{"compound": "chalcopyrite GaCuTe₂", "system": "(110) surface", "method": "PET-MAD", "ΔE_ads of undissociated H₂S (relaxed and computed with an ML potential) [eV]": -0.70}